[r²SCAN] MnPt₅Ge (P4/mmm): average partial charge on manganese by Bader partitioning = 1.15 e, average partial charge on platinum by Bader partitioning = -0.39 e, average partial charge on germanium by Bader partitioning = 0.80 e
[r²SCAN] Gd3SbO3 (C2/m): average partial charge on gadolinium by Bader partitioning = 1.97 e, average partial charge on antimony by Bader partitioning = -1.67 e, average partial charge on oxygen by Bader partitioning = -1.41 e
[r²SCAN+rVV10] Sr₂Pd₃AuBi₄ (P-4m2): average partial charge on strontium by Bader partitioning = 1.44 e, average partial charge on palladium by Bader partitioning = -0.69 e, average partial charge on gold by Bader partitioning = -0.74 e, average partial charge on bismuth by Bader partitioning = -0.02 e
[r²SCAN] Li₂Ag(CO₃)₂ (P-1): average partial charge on lithium by Bader partitioning = 0.90 e, average partial charge on silver by Bader partitioning = 1.10 e, average partial charge on carbon by Bader partitioning = 2.38 e, average partial charge on oxygen by Bader partitioning = -1.28 e
[r²SCAN] Cu₂Ag₃Zn₄ (C2/m): average partial charge on copper by Bader partitioning = -0.06 e, average partial charge on silver by Bader partitioning = -0.21 e, average partial charge on zinc by Bader partitioning = 0.19 e
[r²SCAN+rVV10] Na5InCl8 (Cmmm): average partial charge on sodium by Bader partitioning = 0.88 e, average partial charge on indium by Bader partitioning = 1.73 e, average partial charge on chlorine by Bader partitioning = -0.77 e
[r²SCAN] Y₂Ir₃Ge₅ (Ibam): average partial charge on yttrium by Bader partitioning = 1.78 e, average partial charge on iridium by Bader partitioning = -1.25 e, average partial charge on germanium by Bader partitioning = 0.04 e
[r²SCAN] CsRb₂Pb₂F₇ (C2/m): average partial charge on cesium by Bader partitioning = 0.92 e, average partial charge on rubidium by Bader partitioning = 0.90 e, average partial charge on lead by Bader partitioning = 1.56 e, average partial charge on fluorine by Bader partitioning = -0.83 e
[r²SCAN] Ag₃TaS₄ (Pmn2₁): average partial charge on silver by Bader partitioning = 0.48 e, average partial charge on tantalum by Bader partitioning = 2.07 e, average partial charge on sulfur by Bader partitioning = -0.88 e
[r²SCAN] SrZn₅ (Pnma): average partial charge on strontium by Bader partitioning = 1.35 e, average partial charge on zinc by Bader partitioning = -0.27 e
[r²SCAN+rVV10] KLiY₂Cl₈ (P2/m): average partial charge on potassium by Bader partitioning = 0.85 e, average partial charge on lithium by Bader partitioning = 0.92 e, average partial charge on yttrium by Bader partitioning = 2.19 e, average partial charge on chlorine by Bader partitioning = -0.77 e
[r²SCAN] Ba₄Ga(CN₂)N₃ (P2₁/c): average partial charge on barium by Bader partitioning = 1.41 e, average partial charge on gallium by Bader partitioning = 1.19 e, average partial charge on carbon by Bader partitioning = 1.60 e, average partial charge on nitrogen by Bader partitioning = -1.69 e
[r²SCAN+U+rVV10] K3NiCl6 (P4/mnc): average partial charge on potassium by Bader partitioning = 0.87 e, average partial charge on nickel by Bader partitioning = 1.19 e, average partial charge on chlorine by Bader partitioning = -0.63 e
[r²SCAN+rVV10] V₂TeSe₃ (P-6m2): average partial charge on vanadium by Bader partitioning = 1.30 e, average partial charge on tellurium by Bader partitioning = -0.50 e, average partial charge on selenium by Bader partitioning = -0.70 e
[r²SCAN+U] Na₃Co(CO₃)₂Cl (Fd-3): average partial charge on sodium by Bader partitioning = 0.89 e, average partial charge on cobalt by Bader partitioning = 1.49 e, average partial charge on carbon by Bader partitioning = 2.36 e, average partial charge on oxygen by Bader partitioning = -1.34 e, average partial charge on chlorine by Bader partitioning = -0.87 e
[r²SCAN] Na3Nd(BO3)2 (P21/c): average partial charge on sodium by Bader partitioning = 0.88 e, average partial charge on neodymium by Bader partitioning = 2.25 e, average partial charge on boron by Bader partitioning = 2.38 e, average partial charge on oxygen by Bader partitioning = -1.61 e
[r²SCAN] TmRhAl (Pnma): average partial charge on thulium by Bader partitioning = 1.54 e, average partial charge on rhodium by Bader partitioning = -2.82 e, average partial charge on aluminum by Bader partitioning = 1.27 e
[r²SCAN+rVV10] InGaTe (P3m1): average partial charge on indium by Bader partitioning = 0.44 e, average partial charge on gallium by Bader partitioning = 0.22 e, average partial charge on tellurium by Bader partitioning = -0.66 e
[r²SCAN] TiNb₅Ru₁₀B₄ (P4/m): average partial charge on titanium by Bader partitioning = 1.44 e, average partial charge on niobium by Bader partitioning = 1.34 e, average partial charge on ruthenium by Bader partitioning = -0.70 e, average partial charge on boron by Bader partitioning = -0.27 e
[r²SCAN+U] alpha-sodium ferrite (R-3m): average partial charge on sodium by Bader partitioning = 0.86 e, average partial charge on iron by Bader partitioning = 1.88 e, average partial charge on oxygen by Bader partitioning = -1.37 e
[r²SCAN] PtAsS (Pca21): average partial charge on platinum by Bader partitioning = -0.03 e, average partial charge on arsenic by Bader partitioning = 0.50 e, average partial charge on sulfur by Bader partitioning = -0.46 e
[r²SCAN] LaCu₉Ag₂ (R-3m): average partial charge on lanthanum by Bader partitioning = 1.47 e, average partial charge on copper by Bader partitioning = -0.15 e, average partial charge on silver by Bader partitioning = -0.08 e
[r²SCAN] Na2AgPbF6 (R3): average partial charge on sodium by Bader partitioning = 0.90 e, average partial charge on silver by Bader partitioning = 0.97 e, average partial charge on lead by Bader partitioning = 1.81 e, average partial charge on fluorine by Bader partitioning = -0.77 e
[r²SCAN] VWIr₆ (P4/mmm): average partial charge on vanadium by Bader partitioning = 1.40 e, average partial charge on tungsten by Bader partitioning = 1.36 e, average partial charge on iridium by Bader partitioning = -0.46 e
[r²SCAN] Ca₂Au₂Hg₃ (Cmmm): average partial charge on calcium by Bader partitioning = 1.44 e, average partial charge on gold by Bader partitioning = -0.98 e, average partial charge on mercury by Bader partitioning = -0.31 e
[r²SCAN] Bi₃O₂(AsO₄)₂ (P-1): average partial charge on bismuth by Bader partitioning = 2.12 e, average partial charge on arsenic by Bader partitioning = 2.82 e, average partial charge on oxygen by Bader partitioning = -1.20 e
[r²SCAN] Ac₄TiO₄Se₄ (C2/m): average partial charge on actinium by Bader partitioning = 2.16 e, average partial charge on titanium by Bader partitioning = 2.00 e, average partial charge on oxygen by Bader partitioning = -1.40 e, average partial charge on selenium by Bader partitioning = -1.27 e
[r²SCAN] CaAg₂Au₄Al (R-3m): average partial charge on calcium by Bader partitioning = 1.42 e, average partial charge on silver by Bader partitioning = 0.06 e, average partial charge on gold by Bader partitioning = -0.84 e, average partial charge on aluminum by Bader partitioning = 1.82 e
[r²SCAN] Ba8EuB6N12 (Pm-3m): average partial charge on barium by Bader partitioning = 1.50 e, average partial charge on europium by Bader partitioning = 1.57 e, average partial charge on boron by Bader partitioning = 2.07 e, average partial charge on nitrogen by Bader partitioning = -2.17 e
[r²SCAN+rVV10] La₆Sb₂Se₃S (C2/m): average partial charge on lanthanum by Bader partitioning = 1.56 e, average partial charge on antimony by Bader partitioning = -1.67 e, average partial charge on selenium by Bader partitioning = -1.48 e, average partial charge on sulfur by Bader partitioning = -1.59 e
[r²SCAN+rVV10] K₅SnAs₃ (P2₁/c): average partial charge on potassium by Bader partitioning = 0.74 e, average partial charge on tin by Bader partitioning = 0.63 e, average partial charge on arsenic by Bader partitioning = -1.44 e
[r²SCAN] Ti₂Zn₅Sn (Pbam): average partial charge on titanium by Bader partitioning = 1.21 e, average partial charge on zinc by Bader partitioning = -0.35 e, average partial charge on tin by Bader partitioning = -0.65 e